{"compound": "Ga4PAs2Sb", "space_group": "I-4", "system": "-1% uniaxial strain along [110]", "method": "PBEsol", "strain energy per atom [meV atom⁻¹]": 0.802, "uniaxial stress σ (positive in tension) [GPa]": -1.108}